Task: estimate the HSE06 result for an yttrium atom occupying an aluminum lattice site in wurtzite aluminum nitride (space group P63mc) (charge-neutral).
Answer: on-site spring constant k_min of yttrium in the most compliant direction 20.0 eV/Å², on-site force constant of Y along the intermediate principal axis 24.9 eV/Å² and on-site IFC of Y (stiffest axis) 24.9 eV/Å²

Task: estimate the r2SCAN result for yttrium on a lattice site in c-silicon (q = +1, with off-site relaxation of the yttrium atom) (remark: rough, as its electronic state depends on the k-points; sensitive to a small gap between the defect's levels).
Answer: on-site spring constant k_min of yttrium in the most compliant direction 4.3 eV/Å², on-site force constant of Y along the intermediate principal axis 7.3 eV/Å² and on-site IFC of Y (stiffest axis) 13.6 eV/Å²

Task: estimate the r2SCAN result for an yttrium atom occupying a tin lattice site in cassiterite (tin dioxide) (net charge -1 e).
Answer: on-site spring constant k_min of yttrium in the most compliant direction 11.5 eV/Å², on-site force constant of Y along the intermediate principal axis 19.6 eV/Å² and on-site IFC of Y (stiffest axis) 23.6 eV/Å²

Q: What does r2SCAN give for Y on C's site in C (space group Fd-3m) (neutral, 1 unpaired electron) (remark: rough, as a distortion around the defect is nearly unstable)?
A: The on-site spring constant k_min of yttrium in the most compliant direction is 19.4 eV/Å², the on-site force constant of Y along the intermediate principal axis is 34.3 eV/Å² and the on-site IFC of Y (stiffest axis) is 50.3 eV/Å².

Task: estimate the HSE06 result for an yttrium atom occupying an aluminum lattice site in sapphire (alumina) (charge-neutral).
Answer: on-site spring constant k_min of yttrium in the most compliant direction 17.5 eV/Å², on-site force constant of Y along the intermediate principal axis 32.5 eV/Å² and on-site IFC of Y (stiffest axis) 32.5 eV/Å²

Q: What does HSE06 give for an yttrium atom occupying a gallium lattice site in alpha-gallium oxide (charge-neutral)?
A: The on-site spring constant k_min of yttrium in the most compliant direction is 16.1 eV/Å², the on-site force constant of Y along the intermediate principal axis is 24.6 eV/Å² and the on-site IFC of Y (stiffest axis) is 24.6 eV/Å².

Task: estimate the HSE06 result for Y on B's site in BN (space group F-43m) (neutral) (remark: from a small supercell, whose images affect the defect strongly).
Answer: Y self-force constant (same in all directions) 38.5 eV/Å²

Task: estimate the r2SCAN result for an yttrium atom occupying a silicon lattice site in zincblende GeSi (space group F-43m) (off-center yttrium in the +1 charge state, ordered host model) (remark: rough, as its electronic state depends on the k-points; sensitive to a small gap between the defect's levels).
Answer: on-site spring constant k_min of yttrium in the most compliant direction 4.2 eV/Å², on-site force constant of Y along the intermediate principal axis 6.9 eV/Å² and on-site IFC of Y (stiffest axis) 13.9 eV/Å²

Task: estimate the HSE06 result for an yttrium atom occupying a hafnium lattice site in m-hafnium oxide (net charge -1 e).
Answer: on-site spring constant k_min of yttrium in the most compliant direction 18.3 eV/Å², on-site force constant of Y along the intermediate principal axis 20.9 eV/Å² and on-site IFC of Y (stiffest axis) 22.1 eV/Å²